1. Cl solute at a symmetric Σ11 (113)/[1-10] tilt boundary in BCC Mo, 1.01 solute atoms per nm²: RPBE (remark: the same calculation in r2SCAN missed its lab check) segregation energy from its most stable site in bulk Mo (negative if bound) (most stable site) -2.20 eV